- AuAg₃La₂ in Pmm2: r2SCAN meta-GGA elastic constant (C44) 12.5 GPa, elastic constant (C55) 18.6 GPa, elastic constant (C66) 19.7 GPa
- ScHf2Cu4Ge4 in Immm: r2SCAN meta-GGA states at the Fermi level per eV per atom of its element (Sc 3d) 0.67, states at the Fermi level per eV per atom of its element (Hf 5d) 0.69, states at the Fermi level per eV per atom of its element (Cu 3d) 0.077, states at the Fermi level per eV per atom of its element (Ge 4s) 0.015, states at the Fermi level per eV per atom of its element (Ge 4p) 0.15